Calculated properties

We ran r²SCAN+rVV10 on a free-standing (110) film of 10 cation layers cut from rock salt (Fm-3m) MgO (2×2 cell, with 3 H2O taken up on each face per 50 Å² cell) (remark: not checked against measurements; sensitive to the arrangement of H) and found that its effective coordination number in cation layer 7 (counted from the face with the higher vacuum level) is 6.0, its effective coordination number in cation layer 8 (counted from the face with the higher vacuum level) is 6.0, its effective coordination number in cation layer 9 (counted from the face with the higher vacuum level) is 5.9 and its effective coordination number in cation layer 10 (counted from the face with the higher vacuum level) is 4.9. When a Pca2_1 Hf0.5Zr0.5O2 (011) slab in vacuum (8 cation layers) (P ∥ c, alternating Hf/Zr planes, 1 × (OH⁻ on the P+ face, H⁺ on the P− face) adsorbed per 37 Å²) is calculated with r²SCAN+rVV10 (remark: not checked against measurements), the effective coordination number in cation layer 7 (counted from the polarization's positive face) is 6.8 and the effective coordination number in cation layer 8 (counted from the polarization's positive face) is 5.3. When a Pca2_1 HfO2 (001) slab in vacuum (12 cation layers) (polar c axis, 1 O²⁻ moved from the negative face to the positive face per 1×2 surface supercell of 52 Å²) is calculated with r²SCAN+rVV10 (remark: not checked against measurements), the effective coordination number in cation layer 7 (counted from the polarization's positive face) is 6.8, the effective coordination number in cation layer 8 (counted from the polarization's positive face) is 6.8, the effective coordination number in cation layer 9 (counted from the polarization's positive face) is 6.8, the effective coordination number in cation layer 10 (counted from the polarization's positive face) is 6.7, the effective coordination number in cation layer 11 (counted from the polarization's positive face) is 6.3 and the effective coordination number in cation layer 12 (counted from the polarization's positive face) is 4.8. We ran r²SCAN+rVV10 on a Pca2_1 ZrO2 (011) slab in vacuum (8 cation layers) (polar axis [001], positive face: F⁻ added, negative face: O → F, 1 each per 38 Å²) (remark: not checked against measurements) and found that its effective coordination number in cation layer 7 (counted from the polarization's positive face) is 6.8 and its effective coordination number in cation layer 8 (counted from the polarization's positive face) is 5.2.